Calculated properties

r²SCAN ΔSCF on r²SCAN+rVV10 geometries run on bare Ir(111), O atom (bonded to S) of intact adsorbed SO2, coverage 0.98 per nm² finished: O 1s XPS peak position on a Fermi-referenced binding-energy scale calibrated with one measured line = 529.97 eV
r²SCAN+rVV10 run on organosilicate glass (SiCOH) with two methyl groups to three Si (modelled as Si27C18O45H54), reaction Si-CH3 + H2 → Si-H + CH4 of one molecule with one Si-CH3 bond, at one 1.83 Å bond picked as typical, with the attacked Si bonded to 3 O and 1 C, and the leaving C to 3 H and 1 Si at angles of 109°, 110° and 113° to the bond, with the molecule beside it, before it reacts (remark: the glass is a bond-switching model) finished: distance between the attacked Si and the leaving C = 1.83 Å, distance between the attacked Si and the attacking H of the molecule = 4.32 Å, r(attacking H···transferred H) = 0.75 Å, C(leaving)–H(transferred) distance = 3.36 Å
r²SCAN ΔSCF on r²SCAN+rVV10 geometries run on amorphous HfO2 surface at a coverage of 6.7 OH per nm², C atom (in C3H9Si; bonded to 3 H and Si; one of 3 alike) of the adsorbed product of the step O-H* + SiMe3(NMe2) → O-SiMe3* + HNMe2, surface coverage 0.84 nm⁻² (remark: its lab check passed, but had no case like this; one small patch, and a learned potential made the glass; the product may have lower forms) finished: carbon 1s ionisation energy referred to the adsorbate-free surface's vacuum level after calibration against a single measured line = 288.52 eV
RPBE on rescaled rev-vdW-DF2 geometries run on Si_Ni antisite 0.7 Å below the Si-terminated NiSi2(111) surface (remark: the same calculation in rev-vdW-DF2 missed its lab check on pure metals) finished: E_sub (Si from Si(s), Ni to FM Ni(s)) = 2.15 eV, E_seg (vs. equivalent site 3.8 Å deep, negative when this site is preferred) = -0.67 eV
r²SCAN+rVV10//rev-vdW-DF2 run on elementary step W(CH3)* + O* → W(CH2)* + OH* on W(110) (remark: this method puts whole depositions too far uphill) finished: reaction energy with each species adsorbed separately = 0.88 eV
r²SCAN run on polar orthorhombic (Pca21) HfO2 with Yb on 12.5% of the cation sites and compensating vacancies on 3.12% of the O sites, cell and ions relaxed to zero stress, single Hf28Yb4O62 SQS cell (remark: not checked against measurements) finished: VRH bulk modulus = 211 GPa, GH = 95 GPa
HSE06 ΔSCF on r²SCAN geometries run on low-density a-InGaZnO4 (ρ = 5.53 g/cm³), In atom (neighbours O at 2.11, 2.12, 2.17, 2.21 and 2.31 Å; H at 1.91 Å; nearest metal Ga at 3.27 Å; 1.92 Å from the defect) at interstitial H (charge -1; as H on metal; nearest metals In at 1.9 Å, In at 2.0 Å, Zn at 2.2 Å, Ga at 3.2 Å and Zn at 3.3 Å) (remark: not checked against measurements; a learned potential made the glass; usually not the lowest form at this charge; without the cell's charged background, about 0.2 eV higher per unit of positive charge) finished: ΔBE(In 3d) relative to the In mean in the defect-free film = -0.40 eV
ωB97M-V/SMD//B3LYP-D4 run on the first transition state in the aqueous cleavage of the Si-N bond of SiF3-N(SiH3)2 (a cluster model of silicon nitride) by HF2⁻, 3 further explicit waters, etchant at 1 mol/L, associative path; at this point: Si-F forms and H transfer finished: Wiberg bond index of the Si–N bond to the leaving group = 0.81, IAO atomic charge at the Si centre = 2.03 e, intrinsic atomic orbital (IAO) charge of the departing nitrogen = -1.35 e, Wiberg index of the developing Si···F bond = 0.14
transition-state theory on r²SCAN-D4//PBE0-D3(BJ) run on gas-phase reaction Ta(NtBu)(OiPr)3 → Ta(NtBu)(OH)(OiPr)2 + propene (remark: not checked against measurements) finished: log10 of the first-order rate coefficient at the high-pressure limit, in s⁻¹, at 200 °C = -11.5, log10 of the first-order rate coefficient at the high-pressure limit, in s⁻¹, at 300 °C = -7.0, log10 of the first-order rate coefficient at the high-pressure limit, in s⁻¹, at 400 °C = -3.8
RPBE//rev-vdW-DF2 run on reaction Ru(hfac)* + H* → Ru* + Hhfac* on Ru(0001), Hhfac: hexafluoroacetylacetone (enol), hfac: hexafluoroacetylacetonate (remark: the saddle is only one stage's, and another may be higher; the barrier may be far too high, as the path may not begin at the reactant's lowest pose; DFT didn't follow the whole path) finished: energy barrier measured from the isolated adsorbed reactants = 1.82 eV
r²SCAN run on one added water molecule (whole or as two hydroxyls) in amorphous In-Zn oxide (In:Zn = 1:1), charge 0, as two hydroxyls, with O bonded to Zn at 1.95 Å, Zn at 2.12 Å, In at 2.15 Å, and O bonded to Zn at 2.01 Å, Zn at 2.14 Å, Zn at 2.23 Å (remark: a learned potential made the glass) finished: highest local vibrational mode frequency of the defect (harmonic, frozen host) = 3580 cm⁻¹, Bader charge averaged over those O atoms = -1.28 e
HSE06 on r²SCAN geometries run on Br-doped β-Ga2O3 (C2/m, 5.56% of O sites substituted, 3.2×10²¹ cm⁻³), periodic array of neutral dopants, site beside 3 Ga (1 of them tetrahedral), at the undoped r2SCAN lattice, no spin-orbit coupling (remark: this method missed its lab check; forms that distort the whole host were lower) finished: Moss–Burstein shift from rigid-band filling of the pure host to the same electron concentration = 1.958 eV, optical effective mass for the same electron doping modeled by a rigid Fermi-level shift in the undoped host = 0.564 mₑ, bare plasma frequency ωp of the pristine host under rigid-band n-type doping to the same carrier density = 2.78 eV
ωB97M-V//PBE0-D3(BJ) run on the gas-phase reaction Sc(acac)3 → Sc(CH3C(O)CHCO)(acac)2 + CH3, acac: acetylacetonate (remark: not checked against measurements) finished: 298 K enthalpy of reaction = 387.5 kJ/mol
rev-vdW-DF2 run on the reaction Co(iPr-dad)2(g) + 2/3 Si3H8(g) → CoSi2(s) + 8/3 CH3CCH(g) + 2 CH3CN(g) + C2H4(g) + 2 HCN(g) + 22/3 H2(g), iPr-dad: 1,4-diisopropyl-1,4-diazabutadiene (remark: this method missed its lab check, putting depositions too far uphill) finished: E_elec(products) − E_elec(reactants) = 10.55 eV, reaction Gibbs energy at 200 °C with all gaseous species at partial pressures of 1 bar = -0.49 eV, reaction Gibbs energy at 300 °C with all gaseous species at partial pressures of 1 bar = -2.42 eV, reaction Gibbs energy at 400 °C with all gaseous species at partial pressures of 1 bar = -4.36 eV
PBE0-D3(BJ) on r²SCAN+rVV10 geometries run on borophosphosilicate glass with three B and two P to 14 Si (modelled as Si28B6P4O75), reaction P=O + NH3 → P(NH2)-OH of one molecule with one P=O bond, at one 1.45 Å bond picked as typical, with the attacked P bonded to O at 1.45, O at 1.57, O at 1.57 and O at 1.60 Å, and the double bond's O to 1 P (remark: barely checked against measurements; the glass is a bond-switching model; probably about 0.2 eV too low, to judge by coupled cluster on molecules) finished: TS energy (relative to the isolated molecule and bare glass) = 1.48 eV
r²SCAN+rVV10 run on amorphous Si3N4, reaction Si-N + NH3 → Si-NH2 + H-N of one molecule with one Si-N bond, at one 1.74 Å bond picked as typical, with the attacked Si bonded to 4 N, and the leaving N to 3 Si at angles of 118° and 124° to the bond, with the molecule beside it, before it reacts (remark: a learned potential made the glass; other bonds change too) finished: Bader charge on Si at the site of attack = 3.08 e, Bader charge on the leaving N atom = -2.31 e, partial charge (Bader) on the molecule's N = -1.50 e, Bader charge on the transferred H atom = 0.51 e
a collision-limit estimate on ωB97M(2)//PBE0-D3(BJ) run on gas-phase reaction Zn(dmae)2 → Zn(dmae) + dmae, dmae: 2-dimethylaminoethoxo (remark: not checked against measurements) finished: upper limit of log10 k∞ (k∞ in s⁻¹) at 200 °C = -24.8, upper limit of log10 k∞ (k∞ in s⁻¹) at 300 °C = -16.7, upper limit of log10 k∞ (k∞ in s⁻¹) at 400 °C = -11.0
ωB97M-V//ωB97X-D3(BJ) run on the gas-phase dissociation IrO2H⁻ → IrO2⁻ + H (remark: not checked against measurements) finished: fragmentation energy at 0 K = 1.92 eV
HSE06 (partly with r²SCAN force constants) + T-matrix and Boltzmann transport run on cubic boron arsenide, B-site P (P_B), q = +2, defect density 1×10²⁰ cm⁻³, without phonon-carrier scattering (remark: the same calculation in r2SCAN missed its lab check on dopants that give free carriers; from a small supercell, whose images affect the defect strongly) finished: relative lowering of the 300 K lattice thermal conductivity = 81 %, added lattice thermal resistivity Δ(1/κL) at 300 K = 2.6 m K/kW
optB88-vdW//PBE0-D3(BJ) run on gas-phase reaction CH3CHCHCCH → CH2CCHCCH + H2 (remark: not checked against measurements) finished: 298 K enthalpy of reaction = 162.5 kJ/mol
ωB97M-V//r²SCAN+rVV10 run on Cl-covered Ge(110), reaction P(SiH3)3(g) + Cl* → P(SiH3)2* + SiH3Cl(g) (exchange with a surface group; the two bonds swap partners) at a surface Ge atom, 1.36 nm² cell (remark: not checked against measurements; includes a rearrangement after desorption; includes the strain of a crowded layer) finished: overall reaction barrier, maximum energy rise from any state to a subsequent state, including product desorption = 2.39 eV
transition-state theory on r²SCAN+rVV10 run on a-SiO2 with a surface OH coverage of 4.1 per nm², (ethylcyclopentadienyl)(pyrrolyl)ruthenium adsorbed on a full inhibitor layer of bis(dimethylamino)dimethylsilane (bound by SiMe2(NMe2)2 + H* → SiC4H12N* + C2H7N; 2.1 per nm²), 1.45 nm² surface unit cell, gas-phase pressure of 10 Pa (remark: not checked against measurements; one patch of a glass that a learned potential made; the slab has a lower form; with estimated vibrations) finished: log10 of the equilibrium fractional coverage by the intact molecule at 250 °C, ignoring reactions = -8.4
LAK on r²SCAN geometries run on amorphous InGaZnO_x (In/Ga/Zn molar ratio 2/1/2), In atom (neighbours O at 2.03, 2.13, 2.17 and 2.35 Å; nearest metal In at 3.00 Å; 2.27 Å from the defect) with the most spin in its sphere at an O vacancy (charge +1; the missing O was bonded to 2 In and 2 Zn; nearest metals In at 2.3 Å, In at 2.3 Å, Zn at 2.7 Å, Zn at 3.1 Å and In at 3.7 Å) (remark: not checked against measurements; a learned potential made the glass; it may ionize in a larger cell; the isotropic part lacks core polarization; this form is never the stable one in HSE06) finished: A_iso(¹¹⁵In) = 3970 MHz, A_min(¹¹⁵In) (hyperfine principal value of smallest magnitude) = 3901 MHz, principal value of A(¹¹⁵In) with the second-largest magnitude = 3906 MHz, A_max(¹¹⁵In) (hyperfine principal value of largest magnitude) = 4104 MHz
LAK run on cubic PbSc3C (#221), r²SCAN geometry finished: ballistic-limit conductance per cross-sectional area, current crossing the (001) plane = 0.401 ×10¹⁵ S/m², ballistic-limit conductance per cross-sectional area, current crossing the (110) plane = 0.364 ×10¹⁵ S/m², ballistic-limit conductance per cross-sectional area, current crossing the (111) plane = 0.363 ×10¹⁵ S/m²